{"formula": "gas-phase formation of TaH4F and AlH2F from TaH3F2 and AlH3 via ligand exchange", "xc": "PW6B95-D3(BJ)//ωB97X-D3(BJ)", "remark": "not checked against measurements", "reaction enthalpy ΔH_r (298 K) [kJ mol⁻¹]": 45.0}
{"formula": "gas-phase formation of SnH(CH3)3 and CH3SiH2SiH3 from Sn(CH3)4 and Si2H6 via ligand exchange", "xc": "ωB97M-V//ωB97X-D3(BJ)", "remark": "not checked against measurements", "reaction enthalpy ΔH_r (298 K) [kJ mol⁻¹]": -14.8, "Δ_rG(100 °C, 1 bar) [kJ mol⁻¹]": -22.7, "Δ_rG(200 °C, 1 bar) [kJ mol⁻¹]": -25.0, "Δ_rG(300 °C, 1 bar) [kJ mol⁻¹]": -27.3, "Δ_rG(400 °C, 1 bar) [kJ mol⁻¹]": -29.5}
{"formula": "gas-phase formation of MoH2(O)2 and SiH3Br from MoH(O)2Br and SiH4 via ligand exchange", "xc": "r2SCAN-D4//ωB97X-D3(BJ)", "remark": "not checked against measurements", "reaction enthalpy ΔH_r (298 K) [kJ mol⁻¹]": 78.2}
{"formula": "gas-phase insertion reaction of GeH2 with SiHCl3 giving GeH2ClSiHCl2", "xc": "PW6B95-D3(BJ)//ωB97X-D3(BJ)", "reaction enthalpy ΔH_r (298 K) [kJ mol⁻¹]": -142.4}
{"formula": "the gas-phase insertion SiF4 + GeH2 → GeH2FSiF3", "xc": "r2SCAN-D4//ωB97X-D3(BJ)", "reaction enthalpy ΔH_r (298 K) [kJ mol⁻¹]": -77.7}
{"formula": "gas-phase protolysis SiH3N(CH3)2 + HN(CH3)2 → SiH2(N(CH3)2)2 + H2", "xc": "PBE0-D3(BJ)//ωB97X-D3(BJ)", "reaction enthalpy ΔH_r (298 K) [kJ mol⁻¹]": -57.4}
{"formula": "gas-phase ligand exchange TaH3Cp2 + Al(CH3)3 → TaH2(CH3)Cp2 + AlH(CH3)2", "xc": "PBE0-D3(BJ)//ωB97X-D3(BJ)", "remark": "not checked against measurements", "reaction enthalpy ΔH_r (298 K) [kJ mol⁻¹]": 71.4}
{"formula": "gas-phase formation of WOClF3 and BCl2F from WOF4 and BCl3 via ligand exchange", "xc": "r2SCAN-D4//ωB97X-D3(BJ)", "remark": "not checked against measurements", "reaction enthalpy ΔH_r (298 K) [kJ mol⁻¹]": -34.4}